Simulation summary

digallium trisulfide (Imm2, No. 44), Zn-on-Ga substitution (Zn_Ga), in the growth that favours it most; r2SCAN with HSE06 band edges (remark: further charges may be stable); defect formation energy ΔHD,q (q = 0, EF = EV): 0.64 eV; defect formation energy ΔHD,q (q = -1, EF = EV): 1.46 eV
Zn0.371Hg0.629Se (F-43m, No. 216), random solid solution; HSE; calculated bandgap: 0.66 eV